| Crystal | Symmetry | Method | Volume per atom [Å^3/atom] |
|---|---|---|---|
| CdSnSiGeO7 | P1 | r2SCAN | 12 |